Computed values

MACE-MPA-0 (machine-learned potential) run on ZnNi4U (F-43m), neutral Zn vacancy (V_Zn), 24-atom supercell, elemental reference states finished: E_form = 1.14 eV